r²SCAN run on Li₃CuF₆ [R-3] finished: largest atomic moment = 1.22 μB, magnetisation = 0.00 T, lead of parallel spins over the best other order = -1 meV per magnetic atom
GGA-PBE run on TaMnCo₂Sb₂ [I-42d] finished: largest atomic moment = 3.64 μB, magnetisation = 0.45 T, size of the spin polarisation at Fermi level = 100 %, lead of parallel spins over the best other order = 66 meV per magnetic atom
r²SCAN run on BaCu6O8 [Cmmm] finished: largest atomic moment = 0.50 μB, magnetisation = 0.00 T, size of the spin polarisation at Fermi level = 98 %, lead of parallel spins over the best other order = -16.6 meV per magnetic atom
r2SCAN+U run on CuMnGa₂O₅ [C2/m] finished: largest atomic moment = 3.98 μB, magnetisation = 0.00 T, lead of parallel spins over the best other order = -11 meV per magnetic atom